We ran HSE on Cd₅ZnS₂Te₄ (space group No. 8) (+1.5% biaxial strain in the (001) plane) and found that its maximum first-shell bond length around zinc is 2.374 angstrom and its ε⊥ (normal to the (001) plane) is -1.141 %.
We ran PBEsol+DMFT on FeB-type TiSi (space group No. 62) (+4.5% shear strain between [001] and [010]) and found that its largest paramagnetic-state d-shell local moment at long times is 0.036 Bohr magnetons, its highest instantaneous on-site magnetic moment of the d electrons is 1.639 Bohr magnetons and its quasi-particle mass in units of the bare band mass is 1.138.
We ran PBEsol+SOC on CrRh₄ (space group No. 87) and found that its magnetic moment is 0.31 μB/atom.
When MgCuGaTe3 (space group Cm) is calculated with DFT-LDA, the directionally averaged hole effective mass (harmonic mean) is 0.181 m₀.
We ran HSE on Sr₂MoO₅ (space group No. 107) (on the lattice of Ba2MoO5) and found that its calculated band-gap energy is 4.84 eV.
When ordered Ta₀.₅Nb₀.₅Pt₂ (space group No. 164) is calculated with GGA-PBEsol, the cell volume per atom is 16.2 Å3/atom.
When Pt₂Ni₃Pb₄ (space group No. 156) (on the lattice of Pt2Ni3Sn4) is calculated with r²SCAN, the c33 is 273.1 GPa, the c44 is 63.95 GPa, the Hill-averaged Poisson ratio is 0.362, the speed of sound (longitudinal, polycrystalline) is 4.081 km/s, the polycrystalline transverse sound velocity is 1.897 km/s and the elastic Debye temperature θD is 245.3 K.
We ran rVV10 on C₄₆H₄₄N₆S₂ (space group No. 2) and found that its calculated minimum vertical band gap is 0.832 eV.
When Ti₂HfC (space group No. 194) is calculated with GGA-PBEsol, the cell volume per atom is 14.9 Å3/atom.
When D019 WIr₃ (space group No. 194) (+1.6% biaxial strain in the (11-20) plane) is calculated with HSE, the calculated band-gap energy is 0.00 eV.
We ran HSE on WPt₂Se₃Te₃ (space group No. 8) (at 4 GPa) and found that its calculated band-gap energy is 0.00 eV.
When Y₃GaSe₂ (space group No. 71) (at 3 GPa) is calculated with r²SCAN, the cell volume per atom is 23.7 Å3/atom.
When La₂TaNbO₈ (space group No. 2) is calculated with B3PW91, the calculated band-gap energy is 5.38 eV.
When SrCuCd₂F₈ (space group No. 65) is calculated with GGA-PBEsol, the formation enthalpy is -2.37 eV per atom.
We ran GGA-PBEsol on K₂NaLaF₆ (space group No. 87) (-1.5% biaxial strain in the (001) plane) (remark: doubtful) and found that its directionally averaged hole effective mass (harmonic mean) is 3.473 m₀.
We ran vdW-DF2 on W2MoTe6 (space group C2/m) and found that its formation enthalpy is 0.07 eV per atom.